Simulation summary

formula  symmetry  case  functional  result
BaY2F8  C2/m  -  DFT-r2SCAN  ε∞ (r2SCAN) 2.45
KAg6F3  R-3m  spin polarisation off  DFT-r2SCAN  heat of formation -1.04 eV/atom